We ran WC on InScZn (F-43m) and found that its V/N is 21 Å^3/atom.

When CsCuSi2 (P42/mmc) is calculated with HSE, the calculated smallest valence-to-conduction band gap at the same k-point is 1.342 eV.